Computed values

Compound	Symmetry	Case	Functional	Remark	Result
V7Ge	Pm-3, No. 200	As on the Ge site, 1/4 substitution	r2SCAN	-	a 4.738 angstrom; average distance from the dopant site to its 12 nearest neighbors 2.656 angstrom; relative change in volume per atom -0.103 %
LaPdGa	P-6m2	-	HSE06	-	density of states N(E) averaged over approximately EF ± 0.4 eV 0.629 states/eV per atom; GH 13.02 GPa; polycrystalline Young's modulus (Hill) 36.95 GPa; elastic stiffness coefficient c11 114.2 GPa; elastic stiffness coefficient c12 100.1 GPa; elastic stiffness coefficient c13 57.00 GPa
AgCo3CuAl3	P4mm, No. 99	-	PBEsol	-	volume per atom 12.8 Å^3/atom
LiBi	P4/mmm	(110) surface, 11.8 Å film	optB86b-vdW	doubtful	workfunction 4.10 eV